ZrVN2 in Imm2
functional: revPBE
theoretical E_gap: 0.00 eV